Simulation summary

| Compound | Symmetry | System | Functional | Remark | Result | experiment |
|---|---|---|---|---|---|---|
| NaRuPb2O6(001) surface | P21/c, No. 14 | film thickness 4.0 Å | hybrid DFT (HSE06) | - | calculated Eg 1.57 eV | - |
| Ti2GaN(11-20) surface | R3m, No. 160 | film thickness 4.4 Å | HISS | - | calculated Eg 0.00 eV | - |
| Y3Ru2Zn(110) surface | P4/mmm, No. 123 | film thickness 4.8 Å | r2SCAN+SOC | doubtful: it includes the strain energy of another functional's geometry | surface formation energy 1.33 J m⁻² | - |
| Pt4Pd5Zn(110) surface | Pmmm, No. 47 | film thickness 9.0 Å | hybrid DFT (HSE06) | - | E_vac − EF 5.33 eV | - |
| SnGe3 | R-3m | - | SCAN+rVV10 | - | density of states within about 0.4 eV of the Fermi energy 0.067 states/eV per atom | - |
| Pd5Au4Ag2(010) surface | P-1, No. 2 | film thickness 9.6 Å | HSEsol | doubtful: it includes the strain energy of another functional's geometry | surface formation energy 1.52 J m⁻² | - |
| Pb2Bi2S3Po2 | P-3m1, No. 164 | P-on-Po substitution, 1 of 8 replaced | hybrid DFT (HSE06) | - | calculated largest gap near EF 0.572 eV; calculated E_LUMO − E_HOMO 0.000 eV | - |
| TaSnSe2 | P63/mmc, No. 194 | Hf-on-Ta substitution, 1 of 8 replaced | hybrid DFT (HSE06) | - | density of states within about 0.4 eV of the Fermi energy 0.348 states/eV per atom | - |
| CdTaNbO6 | Cm, No. 8 | - | MACE-MPA-0 (machine-learned potential) | - | atomic volume 13.9 A^3/atom | - |
| Cu2ZnSnO4 | Pmm2, No. 25 | In-on-Cu substitution (site 1 of 2), 1 of 8 replaced | HSE06+D3(BJ) | doubtful: the run may have ended in a false, metastable or unconverged electronic or spin state | density of states within about 0.4 eV of the Fermi energy 0.118 states/eV per atom; spin polarisation near the Fermi level -8.81 %; total spin magnetic moment of the cell 2.591 Bohr magnetons; maximum site-projected spin moment 0.717 Bohr magnetons | - |
| orthorhombic Cr2B(010) surface | - | film thickness 5.5 Å | hybrid DFT (HSE06) | - | E_vac − EF 3.99 eV | Cr2B (Fddd): work function 2.46 eV (extrapolated to 0 K from linear high-temperature dependence) |
| HfW2RuO8 | Cmm2, No. 35 | - | PET-OMAD-S (machine-learned potential) | - | atomic volume 11.3 A^3/atom | - |